We ran mBEEF on Mg8Au3Sn2 [Cmmm] and found that its near-Fermi-level density of states (DOS, window half-width ≈ 0.4 eV) is 0.302 states/eV per atom.